DFT results

transition-state theory on r²SCAN+rVV10 (no better than guessing on published processes) gives the initial uptake of MoCl5 after the inhibitor butyl(dimethylamino)dimethylsilane (100 Pa; a full layer wherever it stays) on Mo(110) (bare) against a-Si₃N₄ terminated by NH₂ at 4.3 per nm² and NH at 4.3 per nm² (p_precursor = 10 Pa) (remark: this method missed its lab check on sticking probabilities; first steps on ideal surfaces, not a film's selectivity; one patch of a glass that a learned potential made; the slab has a lower form; this approach missed its lab check on selectivity; uptake on Mo(110) is rough; uptake on Si3N4 may be too high) a log10 of the relative uptake rate on Mo(110) versus Si₃N₄ at 250 °C of 0.0, a log10 of the relative uptake rate on Mo(110) versus Si₃N₄ at 400 °C of 0.1 and a log10 of the relative uptake rate on Mo(110) versus Si₃N₄ at 550 °C of 0.5.